DFT results

Calculations on an O atom (bonded to 1 In, 1 Ga and 1 Zn; to 1 In, 1 Ga and 2 Zn without the defect; 2.52 Å from the defect) at interstitial H (charge -1; as H on metal; nearest metals Zn at 1.7 Å, In at 1.9 Å, Zn at 3.0 Å, Ga at 3.3 Å and Ga at 3.5 Å) in amorphous InGaZnO4 of low density (5.53 g/cm³) with DFT-r2SCAN (remark: not checked against measurements; a learned potential made the glass; usually not the lowest form at this charge; without the cell's charged background, about 0.2 eV higher per unit of positive charge; with the core hole its sign may differ) yield an initial-state O 1s core-level shift (CLS) from the mean O binding energy in the defect-free film of -0.35 eV and an initial-state O 1s core-level shift (CLS) from the same atom's binding energy in the pristine structure of -0.35 eV.

Calculations on bis(hexafluoroacetylacetonato)palladium adsorbed on α-cristobalite SiO2(101) with 4.9 single silanols per nm² (0.61 intact molecules per nm²) with rev-vdW-DF2//r2SCAN+rVV10 (remark: the same calculation in r2SCAN+rVV10 missed its lab check) yield an adsorbate binding energy E_b (more negative = stronger binding) of -0.96 eV.